Calculated properties

Formula  Space group  Case  observed  Functional  Remark  Result
Ga5Sb3Bi2  R3m  -  -  GGA-PBE  -  volume 31 Å³ per atom
CuPtCo  P3m1  (0001)-plane biaxial strain: +1.5%  -  GGA-PBE  -  volume 13 Å³ per atom
Cu3NiPt  R3m  (0001)-plane biaxial strain: +2%  -  DFT-LDA  -  density of states within about 0.2 eV of the Fermi level 0.817 states/eV per atom; spin polarisation near the Fermi level -37.51 %; largest spin moment on one atom 0.344 μB
PdRb2F6  Fm-3m  (001)-plane biaxial strain: -2%  -  SevenNet-l3i5 (machine-learned potential)  -  energy relative to the unstrained cell 1.219 meV/atom; mean in-plane stress, positive in tension -0.538 GPa
GaInO3  I4/mcm  -  -  GGA-PBEsol  -  lattice constant a 5.440 Å; lattice constant c 7.315 Å; density 7.136 g/cm³; mean distance to the nearest neighbour 1.989 Å
VSr2ScO6  P4/mmm  -  -  GGA-PBE  -  density of states within about 0.2 eV of the Fermi level 0.120 states/eV per atom
HgY  Pm-3m  -  -  r²SCAN  -  density of states within about 0.2 eV of the Fermi level 0.735 states/eV per atom; mean Fermi velocity 5.008 10⁵ m/s
ordered Mg0.5Zn0.5O  P3m1  under uniaxial strain of -1.5% in the [11-20] direction  -  GGA-PBEsol  without LO-TO splitting  highest zone-center phonon frequency 543 cm⁻¹
cementite-type Ni3C  -  under uniaxial strain of +2.4% in the [001] direction  -  r²SCAN  -  density of states within about 0.4 eV of the Fermi level 0.657 states/eV per atom; energy relative to the unstrained cell 3.442 meV/atom; uniaxial stress, positive in tension 5.184 GPa
Sn2Co3Ag3  R-3m  -  -  PET-OMat-S (machine-learned potential)  -  formation energy 0.2 eV per atom
GeSi2N4  P21/m  (001)-plane biaxial strain: +3%  -  GGA-PBEsol  -  volume 11 Å³ per atom
GeSi2O6  C2  -  -  HSE06@PBE  -  calculated band gap 6.7 eV
ordered Nb0.5Ta0.5  P4/mmm  -  -  GGA-PBE  doubtful: the cell is unstable against strain in DFT  elastic constant C11 256.0 GPa; elastic constant C12 159.8 GPa; elastic constant C13 122.1 GPa; elastic constant C33 283.4 GPa; elastic constant C44 31.29 GPa
Pd4Mn  I4/mmm  -  -  PET-OMat-S (machine-learned potential)  -  formation energy -0.1 eV per atom
NiPtPdMn  Pmmm  -  -  MACE-MPA-0 (machine-learned potential)  -  shear modulus (Hill average) 72.77 GPa; Young's modulus (Hill average) 191.4 GPa; Poisson's ratio (Hill average) 0.315; longitudinal speed of sound in a polycrystal 4.683 km/s; transverse speed of sound in a polycrystal 2.434 km/s; elastic Debye temperature 336.2 K
P2Se5  Fdd2  -  -  r²SCAN  -  calculated smallest direct gap 0.783 eV
Fe2O3  R-3c  (10-10)-plane biaxial strain: +1%  unstrained Fe2O3 (α, R-3c): band gap 2.2 eV (pure)  GGA-PBEsol  -  calculated band gap 0.0 eV
WV4TaC6  P-6  (0001)-plane biaxial strain: +0.8%  -  r²SCAN  -  lattice constant a 5.050 Å; lattice constant c 5.432 Å; density 8.867 g/cm³; mean distance to the nearest neighbour 2.147 Å; shortest distance from W to its first shell of neighbours 2.146 Å; longest distance from W to its first shell of neighbours 2.146 Å
VOCl  -  two-dimensional (2D) nanosheet  -  HSE  -  calculated band gap 2.5 eV
Ni2Ge  P63/mmc  at 5 GPa  -  PET-OMAD-S (machine-learned potential)  -  volume 11 Å³ per atom
SnMg3  Pm-3m  -  -  PET-OMAD-S (machine-learned potential)  -  volume 22 Å³ per atom
SnAu2Ag  F-43m  -  -  r²SCAN  -  volume 19 Å³ per atom
TiTaGe2  Cmmm  -  -  PW91  -  density of states within about 0.2 eV of the Fermi level 0.507 states/eV per atom; mean Fermi velocity 4.442 10⁵ m/s
NbTi5N6  P-3m1  -  -  r²SCAN  -  lattice constant a 3.010 Å; lattice constant c 14.88 Å; density 5.921 g/cm³; mean distance to the nearest neighbour 2.125 Å